First-principles data

r²SCAN+rVV10 run on Cl6 K2 Th1 (#189) (remark: with a line 83% as strong at 192 cm⁻¹) finished: frequency of the strongest Raman line = 266 cm⁻¹